DFT results

We ran r²SCAN on the H interstitial complexed with the H interstitial (H_i–H_i) in monoclinic ZrO2 (defect charge of 0) (remark: such values missed their lab check) and found that its O 1s binding energy shift relative to defect-free bulk in the initial-state approximation (single atom 2.1 Å from the defect centre) is 0.03 eV, its ΔEB(O 1s) relative to the perfect crystal (initial state, mean of 3 atoms 2.2 Å from the defect centre) is -0.06 eV, its O 1s binding energy shift relative to defect-free bulk in the initial-state approximation (single atom 2.3 Å from the defect centre) is 0.04 eV, its O 1s binding energy shift relative to defect-free bulk in the initial-state approximation (single atom 2.6 Å from the defect centre) is -0.01 eV, its O 1s binding energy shift relative to defect-free bulk in the initial-state approximation (single atom 2.9 Å from the defect centre) is 0.02 eV and its O 1s binding energy shift relative to defect-free bulk in the initial-state approximation (single atom 3.2 Å from the defect centre) is 0.02 eV.
When Al on Si's site next to C on Si's site in α-quartz SiO2 (P3221) (charge -1) is calculated with r²SCAN (remark: such values missed their lab check), the O 1s binding energy shift relative to defect-free bulk in the initial-state approximation (single atom 2.8 Å from the defect centre) is -2.05 eV, the Si 2p binding energy shift relative to defect-free bulk in the initial-state approximation (single atom 3.2 Å from the defect centre) is -0.53 eV, the O 1s binding energy shift relative to defect-free bulk in the initial-state approximation (single atom 3.3 Å from the defect centre) is -1.00 eV, the initial-state ΔEB(Si 2p), defective minus perfect crystal, for a single atom 3.5 Å from the defect centre (lower signed value of 2 site types there) is -1.34 eV, the initial-state chemical shift of the silicon 2p binding energy, referenced to the perfect lattice, for the atom with the higher value of 2 distinct kinds lying 3.5 Å from the centre of the defect is -0.47 eV and the initial-state ΔEB(Si 2p), defective minus perfect crystal, for a single atom 3.8 Å from the defect centre (lower signed value of 2 site types there) is -1.23 eV.
We ran r²SCAN on a Zn dopant on an Al site complexed with the H interstitial (Zn_Al–H_i) in sapphire (Al2O3) (defect charge of 0) (remark: such values missed their lab check) and found that its O 1s binding energy shift relative to defect-free bulk in the initial-state approximation (single atom 2.8 Å from the defect centre) is -0.15 eV, its O 1s binding energy shift relative to defect-free bulk in the initial-state approximation (single atom 3.0 Å from the defect centre) is 0.06 eV, its O 1s binding energy shift relative to defect-free bulk in the initial-state approximation (single atom 3.7 Å from the defect centre) is 0.02 eV, its O 1s binding energy shift relative to defect-free bulk in the initial-state approximation (single atom 4.8 Å from the defect centre) is 0.17 eV and its O 1s binding energy shift relative to defect-free bulk in the initial-state approximation (single atom 5.0 Å from the defect centre) is -0.25 eV.
When Sb on Hf's site in HfZrO4 (Pc) (polar orthorhombic phase, Hf and Zr in alternate (001) planes, charge +1) is calculated with r²SCAN (remark: such values missed their lab check), the mean initial-state O 1s binding energy shift from the pristine crystal for 3 atoms at 2.0 Å from the defect centre, 3rd highest in value of 3 inequivalent sets there is 0.62 eV, the initial-state O 1s core-level shift (ΔBE) from pristine bulk for one atom in the shell 2.0 Å from the defect center, ranked 2nd of the shell's 3 site classes by decreasing value is 0.77 eV, the initial-state ΔEB(O 1s), defective minus perfect crystal, for a single atom 2.0 Å from the defect centre (highest signed value of 3 site types there) is 0.86 eV, the O 1s binding energy shift relative to defect-free bulk in the initial-state approximation (single atom 2.1 Å from the defect centre) is 0.54 eV, the O 1s binding energy shift relative to defect-free bulk in the initial-state approximation (single atom 2.6 Å from the defect centre) is -0.19 eV and the O 1s binding energy shift relative to defect-free bulk in the initial-state approximation (single atom 3.3 Å from the defect centre) is 0.17 eV.